{"formula": "rhombohedral ordered Ta0.5Nb0.5C", "sg": "R-3m, #166", "case": "tungsten substituting for niobium (W(Nb)), substitution level 1/7", "xc": "optB88-vdW", "DOS within ~0.4 eV of EF [states/eV per atom]": 0.349}
{"formula": "trigonal ordered Sn0.25Ge0.75", "sg": "P3m1, #156", "case": "phosphorus substituting for tin (P(Sn)) (next to 1 Ge and 3 Sn), x_P = 16.7%", "xc": "DFT (PBEsol)", "DOS within ~0.4 eV of EF [states/eV per atom]": 0.193}
{"formula": "monoclinic Hf2TiC3", "sg": "P2/m, #10", "case": "scandium substituting for hafnium (Sc(Hf)) (site 2 of 3), x_Sc = 25%", "xc": "PW91", "DOS within ~0.4 eV of EF [states/eV per atom]": 0.219}
{"formula": "La-123 (La-123)", "case": "nitrogen substituting for oxygen (N(O)) (site 4 of 4), substitution level 1/14", "xc": "DFT (PBE)", "remark": "doubtful", "DOS within ~0.4 eV of EF [states/eV per atom]": 0.450}
{"formula": "cubic Laves phase ZrFe2", "case": "tantalum substituting for zirconium (Ta(Zr)), x_Ta = 12.5%", "xc": "DFT (PBEsol)", "DOS within ~0.4 eV of EF [states/eV per atom]": 0.985, "spin polarisation near the Fermi level [%]": -14.85, "total magnetic moment per cell [μ_B]": 23.7, "highest spin moment of any atom [μ_B]": 1.739}
{"formula": "GeSi5C5Sn", "sg": "P3m1", "xc": "DFT (PBEsol)", "DOS within ~0.4 eV of EF [states/eV per atom]": 0.157}
{"formula": "trigonal Zr2NbN3", "sg": "P-3m1, #164", "case": "oxygen substituting for nitrogen (O(N)) (next to 6 Zr), substitution level 1/12", "xc": "LAK", "DOS within ~0.4 eV of EF [states/eV per atom]": 0.364}
{"formula": "beta-gold monoselenide", "case": "neutral selenium-on-gold antisite defect (Se(Au)) (2-fold site), 36 atoms/cell", "xc": "PBE+D3(BJ)", "DOS within ~0.4 eV of EF [states/eV per atom]": 0.215}